Simulation summary

formula & space group & functional & result \\
\hline
Hf3V3C2N4 & P3m1, no. 156 & HSE06 & average DOS within approximately ±0.4 eV of the Fermi level 0.332 states/eV per atom \\
Cu2CdSnSe2Te2 & Fmm2, no. 42 & GGA-PBEsol & average DOS within approximately ±0.4 eV of the Fermi level 0.158 states/eV per atom; VRH shear modulus G 20.01 GPa; VRH Young's modulus 53.65 GPa; ν_H 0.341; polycrystalline longitudinal elastic wave velocity v_l 3.712 km/s; transverse elastic wave velocity in the polycrystal 1.825 km/s \\